| Compound | Case | Method | Remark | Greatest recoil energy of any of the slab's W atoms [eV] |
|---|---|---|---|---|
| clean W(110) surface | one impact of a neutral 5 eV F atom, incident along the normal, aimed at a point 0.1 Å from the highest W atom, on a line that passes 0.10 Å from W at the top and 1.48 Å from W 2.1 Å below the top, slab at 0 K | r2SCAN molecular dynamics | the total energy wasn't well conserved; one trajectory, not a mean | 1.78 |